Simulation summary

We ran ωB97M-V/SMD//B3LYP-D4 with 12 explicit outer waters on aqueous [Mn(CH2N5)(H2O)5]⁺ (octahedral, sextet, ligand bound by 1 ring N; ligand, in any protonation state: 5-aminotetrazolate) and found that its combined IAO charge of all outer-sphere H2O molecules is 0.22 e.

When [TaF$_{7}$]2− in water (capped trigonal prismatic, singlet) is calculated with ωB97M-V/SMD//B3LYP-D4 with 12 explicit outer waters, the combined IAO charge of all outer-sphere H2O molecules is -0.35 e.

We ran ωB97M-V/SMD//B3LYP-D4 with 12 explicit outer waters on the aqueous [Cu(C$_{3}$H$_{4}$N$_{2}$)(H$_{2}$O)$_{5}$]²⁺ ion (octahedral, doublet, ligand bound by 1 ring N, protonated at ring N; ligand, in any protonation state: pyrazole) and found that its combined IAO charge of all outer-sphere H2O molecules is 0.48 e.

We ran ωB97M-V/SMD//B3LYP-D4 with 12 explicit outer waters on aqueous [VOCl2(OH)(H2O)]⁻ (trigonal bipyramidal, doublet) and found that its combined IAO charge of all outer-sphere H2O molecules is -0.08 e.

We ran ωB97M-V/SMD//B3LYP-D4 with 12 explicit outer waters on the [Fe(NH$_{3}$)$_{4}$(H$_{2}$O)$_{2}$]³⁺ complex in water (geometry: octahedral, multiplicity: 6) and found that its combined IAO charge of all outer-sphere H2O molecules is 0.58 e.

We ran ωB97M-V/SMD//B3LYP-D4 with 12 explicit outer waters on the aqueous [AlF$_{3}$(H$_{2}$O)$_{3}$] complex (octahedral, S = 0) and found that its combined IAO charge of all outer-sphere H2O molecules is 0.23 e.

When [In(C$_{6}$H$_{4}$O$_{2}$)$_{2}$(H$_{2}$O)$_{2}$]⁻ in aqueous solution (octahedral, singlet, ligand bound by 4 phenolic O; ligand, in any protonation state: catecholate) is calculated with ωB97M-V/SMD//B3LYP-D4 with 12 explicit outer waters, the combined IAO charge of all outer-sphere H2O molecules is -0.23 e.

When [SnCl(OH)$_{5}$]2− in water (octahedral, S = 0) is calculated with ωB97M-V/SMD//B3LYP-D4 with 12 explicit outer waters, the combined IAO charge of all outer-sphere H2O molecules is -0.63 e.

When the aqueous [Co(C$_{2}$H$_{4}$N$_{4}$)(H$_{2}$O)$_{5}$]²⁺ ion (octahedral, quartet, ligand bound by 1 ring N, protonated at ring N; ligand, in any protonation state: 3-amino-1,2,4-triazole) is calculated with ωB97M-V/SMD//B3LYP-D4 with 12 explicit outer waters, the combined IAO charge of all outer-sphere H2O molecules is 0.53 e.

We ran ωB97M-V/SMD//B3LYP-D4 with 12 explicit outer waters on aqueous [VOF2(OH)(H2O)2] (octahedral, singlet) (remark: a species may have a lower form) and found that its combined IAO charge of all outer-sphere H2O molecules is 0.21 e.

When aqueous [Co(C4H5NO4)(H2O)3] (octahedral, quartet, ligand bound by 1 amine N and 2 carboxyl O; ligand, in any protonation state: iminodiacetate) is calculated with ωB97M-V/SMD//B3LYP-D4 with 12 explicit outer waters, the combined IAO charge of all outer-sphere H2O molecules is -0.06 e.

When [Hf(HPO$_{4}$)(OH)$_{3}$(H$_{2}$O)$_{2}$]⁻ in aqueous solution (octahedral, singlet, ligand bound by 1 phosphoryl O, protonated at phosphoryl O; ligand, in any protonation state: phosphate) is calculated with ωB97M-V/SMD//B3LYP-D4 with 12 explicit outer waters, the combined IAO charge of all outer-sphere H2O molecules is -0.27 e.

We ran ωB97M-V/SMD//B3LYP-D4 with 12 explicit outer waters on the [Ru(C$_{2}$H$_{4}$N$_{4}$)(H$_{2}$O)$_{5}$]³⁺ complex in water (octahedral, doublet, ligand bound by 1 ring N, protonated at ring N; ligand, in any protonation state: 3-amino-1,2,4-triazole) and found that its combined IAO charge of all outer-sphere H2O molecules is 0.87 e.

When aqueous [Co(C3H4N2)2(H2O)4]²⁺ (octahedral, quartet, ligand bound by 2 ring N, protonated at ring N ×2; ligand, in any protonation state: imidazole) is calculated with ωB97M-V/SMD//B3LYP-D4 with 12 explicit outer waters, the combined IAO charge of all outer-sphere H2O molecules is 0.41 e.

When [Ni(NH$_{3}$)$_{3}$(OH)(H$_{2}$O)$_{2}$]⁺(aq) (spin-1 octahedral complex) is calculated with ωB97M-V/SMD//B3LYP-D4 with 12 explicit outer waters, the combined IAO charge of all outer-sphere H2O molecules is -0.04 e.

When the aqueous [Ge(C$_{2}$O$_{4}$)(OH)$_{2}$(H$_{2}$O)$_{2}$] complex (octahedral, singlet, ligand bound by 2 carboxyl O; ligand, in any protonation state: oxalate) is calculated with ωB97M-V/SMD//B3LYP-D4 with 12 explicit outer waters, the combined IAO charge of all outer-sphere H2O molecules is 0.23 e.

When the aqueous [Sn(NH$_{3}$)$_{3}$(H$_{2}$O)$_{2}$]²⁺ ion (roughly square pyramidal, singlet) is calculated with ωB97M-V/SMD//B3LYP-D4 with 12 explicit outer waters, the combined IAO charge of all outer-sphere H2O molecules is 0.21 e.

When the aqueous [Ru(C$_{3}$H$_{2}$O$_{4}$)(OH)(H$_{2}$O)$_{3}$] complex (octahedral, doublet, ligand bound by 2 carboxyl O; ligand, in any protonation state: malonate) is calculated with ωB97M-V/SMD//B3LYP-D4 with 12 explicit outer waters, the combined IAO charge of all outer-sphere H2O molecules is 0.13 e.

We ran ωB97M-V/SMD//B3LYP-D4 with 12 explicit outer waters on [Ni(H$_{2}$PO$_{2}$)(H$_{2}$O)$_{5}$]⁺(aq) (octahedral, triplet, ligand bound by 1 O; ligand, in any protonation state: hypophosphite) and found that its combined IAO charge of all outer-sphere H2O molecules is 0.20 e.

When [MoO$_{2}$(H$_{3}$SiO$_{4}$)$_{2}$(OH)]⁻ in aqueous solution (trigonal bipyramidal, singlet, ligand bound by 2 O, protonated at O ×6; ligand, in any protonation state: silicate) is calculated with ωB97M-V/SMD//B3LYP-D4 with 12 explicit outer waters, the combined IAO charge of all outer-sphere H2O molecules is 0.06 e.

When the aqueous [TiCl$_{2}$(H$_{2}$O)$_{4}$]²⁺ ion (octahedral, S = 0) is calculated with ωB97M-V/SMD//B3LYP-D4 with 12 explicit outer waters, the combined IAO charge of all outer-sphere H2O molecules is 0.83 e.

When the aqueous [Ti(C$_{4}$H$_{5}$O$_{4}$)(OH)$_{3}$(H$_{2}$O)] complex (octahedral, singlet, ligand bound by 2 carboxyl O, protonated at carboxyl O; ligand, in any protonation state: succinate) is calculated with ωB97M-V/SMD//B3LYP-D4 with 12 explicit outer waters, the combined IAO charge of all outer-sphere H2O molecules is 0.12 e.

We ran ωB97M-V/SMD//B3LYP-D4 with 12 explicit outer waters on [Ti(C$_{6}$H$_{4}$O$_{2}$)(OH)$_{3}$(H$_{2}$O)]⁻ in aqueous solution (octahedral, singlet, ligand bound by 2 phenolic O; ligand, in any protonation state: catecholate) and found that its combined IAO charge of all outer-sphere H2O molecules is -0.18 e.

We ran ωB97M-V/SMD//B3LYP-D4 with 12 explicit outer waters on [Ga(C$_{4}$H$_{5}$NO$_{4}$)(H$_{2}$O)$_{3}$]⁺(aq) (octahedral, singlet, ligand bound by 1 amine N and 2 carboxyl O; ligand, in any protonation state: L-aspartate) and found that its combined IAO charge of all outer-sphere H2O molecules is 0.41 e.